Simulation summary

r²SCAN gives a magnesium-for-gallium substitution (Mg_Ga) (site 2 of 2) in Ga3AlSb4 in I222, orthorhombic (1 in every 9 substituted) a density of states within about 0.4 eV of the Fermi energy of 0.359 states/eV per atom.
PBE0-1/3 predicts that a sulfur-for-tellurium substitution (S_Te) (site 3 of 5) in Sb4SeTe5 in Cm, monoclinic (1 in every 15 substituted) has a calculated largest eigenvalue gap in the neighborhood of the Fermi level of 1.243 eV and a calculated gap between the highest occupied and lowest unoccupied levels of 1.243 eV.